Calculated properties

## 2×1-reconstructed Si(100) surface with each dimer atom capped by a single hydrogen atom, reaction Si-H* + Mg(EtCp)2 → Si-Mg(EtCp)* + EtCpH (ligand exchange on a hydrogen-ended surface), cell area 1.18 nm²
transition-state theory on rev-vdW-DF2//r2SCAN+rVV10 results
remark: not checked against measurements
log10 of the rate constant (s⁻¹) for reaction from the adsorbed state at 100 °C: -2.7
log10 of the rate constant (s⁻¹) for reaction from the adsorbed state at 200 °C: 0.6
log10 of the rate constant (s⁻¹) for reaction from the adsorbed state at 300 °C: 2.7
log10 of the rate constant (s⁻¹) for reaction from the adsorbed state at 400 °C: 4.2